Crystal & System & Theory & Remark & BE(C 1s) relative to E$_{vac}$ of the surface prior to adsorption (single-line experimental calibration) [eV] \\
\hline
hydroxylated alpha-phase Al$_2$O$_3$ (0001) with 15.3 × 10¹⁴ bridging OH groups per cm² & C atom (in C6H6N; bonded to H and 2 C; one of 5 alike) of the adsorbed product of the step OH* + aniline → NHPh* + H2O, areal coverage of 0.73 per square nanometer & HSE06 ΔSCF on r²SCAN+rVV10 geometries & the product may have lower forms & 288.42 \\
α-cristobalite SiO$_2$(101) surface with 4.9 single silanol groups per nm² & C atom (in C8H26N4Zr; bonded to 3 H and N; one of 8 alike) of reacted Zr(NMe2)4 (turned into C8H26N4Zr (with H2 from the slab, on O)), areal coverage of 0.61 per square nanometer & PBEsol ΔSCF on r²SCAN+rVV10 geometries & its lab check passed, but had no case like this; other products may be lower & 291.31 \\